## triclinic CuP2S6V (P1)
r2SCAN+rVV10 results
electron effective mass m* along a direction tilted 20° from the reciprocal axis a*: 5.6 m0
effective mass of electrons at an angle of 9° to the crystallographic b axis: 10 m0
conduction-band effective mass at 9° from the normal to the (001) plane: 14 m0

## orthorhombic LaN4Pu2 (Cmc21)
r2SCAN results
m_e* along c: 0.61 m0
m_e* along a: 1.9 m0
effective electron mass in the b direction: 3.5 m0

## triclinic F6GeRh (P-1)
r2SCAN results
m_e* along c: 2.4 m0
effective mass m_n* for electrons 3° away from the a axis: 5.2 m0
effective mass of electrons (3° from the normal to the a–c plane): 18 m0

## rhombohedral ordered Cs0.5Na0.5SnBr3 (R3)
r2SCAN+rVV10 results
m_e* in the ab plane: 0.89 m0
m_e* along c: 0.40 m0

## monoclinic BaO5TeZn (C2/c)
r2SCAN results
effective electron mass at 11° to the [101] direction: 0.34 m0
effective electron mass in the b direction: 0.35 m0
effective electron mass at 7° to the [10−1] direction: 0.41 m0

## triclinic MgMo3S4 (P-1)
r2SCAN results
electron effective mass along a direction 12° from [001]: 0.71 m0
effective electron mass at 15° to the [1−10] direction: 0.79 m0
effective electron mass at 23° to the [110] direction: 1.8 m0

## TiBr2 (P-3m1)
r2SCAN+U+rVV10 results
m_e* in the ab plane: 3.2 m0

## Rb4SiSe4 (P42/nmc)
r2SCAN+rVV10 results
m_e* in the ab plane: 0.34 m0
m_e* along c: 0.38 m0

## monoclinic ordered ZnW0.5Mo0.5O3 (P21/c)
r2SCAN+U results
effective electron mass at 15° to the [10−1] direction: 0.89 m0
effective electron mass in the b direction: 0.94 m0
effective electron mass at 21° to the [101] direction: 3.0 m0

## monoclinic BaI4Yb (P2/m)
r2SCAN+rVV10 results
effective electron mass in the b direction: 0.39 m0
conduction-band effective mass at 16° from the normal to the (001) plane: 0.56 m0
effective mass m_n* for electrons 16° away from the a axis: 1.2 m0

## rhombohedral C2CdO6Rb2 (R-3m)
r2SCAN results
m_e* in the ab plane: 0.49 m0
m_e* along c: 1.4 m0

## orthorhombic Mo2O7Rb2 (Ama2)
r2SCAN results
m_e* along a: 12 m0
effective electron mass in the b direction: 27 m0

## BaYBS4 (P21/m)
r2SCAN results
effective electron mass in the b direction: 0.60 m0
electron effective mass along a direction 15° from [001]: 0.66 m0
electron effective mass m* along a direction tilted 15° from the reciprocal axis a*: 2.0 m0

## orthorhombic Ba2O5Sc2 (Ima2)
r2SCAN results
m_e* along c: 0.72 m0
effective electron mass in the b direction: 0.89 m0
m_e* along a: 0.89 m0

## monoclinic H3K2O8PSe (Pc)
r2SCAN results
conduction-band effective mass at 9° from the normal to the (001) plane: 0.70 m0
effective electron mass in the b direction: 0.76 m0
effective mass m_n* for electrons 9° away from the a axis: 0.77 m0

## CdIBr2 (P-1)
r2SCAN+rVV10 results
effective mass of electrons at an angle of 6° to the crystallographic b axis: 0.33 m0
effective electron mass at 26° to the [10−1] direction: 4.8 m0
effective electron mass at 23° to the [101] direction: 5.4 m0

## monoclinic Br12CuMn5 (C2/m)
r2SCAN+U+rVV10 results
effective electron mass in the b direction: 29 m0
effective mass m_n* for electrons 11° away from the a axis: 30 m0

## MnHPO3 (P21/c)
r2SCAN+U results
effective mass m_n* for electrons 7° away from the a axis: 2.9 m0
effective electron mass in the b direction: 9.1 m0
conduction-band effective mass at 7° from the normal to the (001) plane: 9.3 m0

## trigonal Ca2MgO8RaSi2 (P-3)
r2SCAN results
m_e* in the ab plane: 0.38 m0
m_e* along c: 0.44 m0

## orthorhombic Dy2HfS5 (Pnma)
r2SCAN results
effective electron mass in the b direction: 0.48 m0
m_e* along c: 0.82 m0
m_e* along a: 1.1 m0

## rhombohedral ClCs2F (R-3m)
r2SCAN+rVV10 results
m_e* in the ab plane: 0.42 m0
m_e* along c: 0.46 m0

## orthorhombic AlKO2
r2SCAN results
m_e* along a: 0.44 m0
effective electron mass in the b direction: 0.44 m0
m_e* along c: 0.45 m0

## BiClF2 (Cmcm)
r2SCAN+rVV10 results
effective electron mass in the b direction: 0.28 m0
m_e* along a: 0.69 m0
m_e* along c: 5.1 m0

## Rb4IO5 (I4)
r2SCAN results
m_e* in the ab plane: 5.8 m0
m_e* along c: 2.3 m0

## monoclinic CdBr2·2H2O (C2/m)
r2SCAN+rVV10 results
effective electron mass at 28° to the [101] direction: 0.28 m0
effective electron mass at 8° to the [10−1] direction: 0.31 m0
effective electron mass in the b direction: 0.45 m0

## Ce3CrN6 (Cmc21)
r2SCAN results
m_e* along c: 47 m0

## orthorhombic GdMgRbSe3 (Cmcm)
r2SCAN+rVV10 results
m_e* along c: 9.7 m0
m_e* along a: 16 m0

## monoclinic Br2ILaNPu (C2/m)
r2SCAN+rVV10 results
effective electron mass in the b direction: 28 m0

## C8H24InPSi2 (P-1)
r2SCAN+rVV10 results
effective electron mass at 17° to the [011] direction: 0.52 m0
effective electron mass at 25° to the [1−11] direction: 0.59 m0
effective electron mass at 17° to the [10−1] direction: 0.65 m0

## trigonal Mg2RaSb2 (P-3m1)
r2SCAN+rVV10 results
m_e* in the ab plane: 0.26 m0
m_e* along c: 1.4 m0

## monoclinic ordered Ba2.25Ca0.75MoN4 (P21)
r2SCAN results
m_e* along a: 0.64 m0
effective electron mass in the b direction: 0.90 m0
m_e* along c: 4.3 m0

## monoclinic CrLi2O8P2 (Cc)
r2SCAN+U results
effective electron mass in the b direction: 1.2 m0